DFT results

With Meep, on PBEsol, we obtain for Al2Ru3Sc in P-3m1 (gap: HSE06, wavelength: 193, period: 100, width: 30, height: 150) a wire-grid polarisation extinction ratio for 193 nm light of 17.7 dB and a WGP transmittance at 193 nm of 29 %.

With DFT-HSE06, we obtain for BO3PSr3 in P63/mmc a κL along the highest-κL direction (BTE, HSE06, 300 K) of 2.70 W/mK.